DFT results

crystal & symmetry & system & functional & remark & direct multiphonon capture cross-section at 300 K (hole capture at charge +2) [cm²] \\
\hline
4H-silicon carbide & P6$_{3}$mc, no. 186 & Si-on-C antisite complexed with the O interstitial, at the k site of C, total magnetic moment 1 μ_B for q = +3 and 0 μ_B for q = +2 & HISS + one-dimensional multiphonon theory with HSE06 coupling & one charge is never the lowest (negative U); the repulsion is overstated; such values missed their lab check badly, and real capture can be far faster & 3.2e-20 \\